* CrRuF₆ (#148): r²SCAN+U mean spins with what they induce (Cr) 3 μB, mean spins with what they induce (Ru) 1 μB
* C₂₆H₂₂MnN₁₂ (#2): r²SCAN+rVV10 mean spins with what they induce (Mn) 5 μB
* MgIrF6 (R-3): r2SCAN mean spins with what they induce (Ir) 1 μB
* MnTa₂O₆ (#136): r²SCAN+U mean spins with what they induce (Mn) 5 μB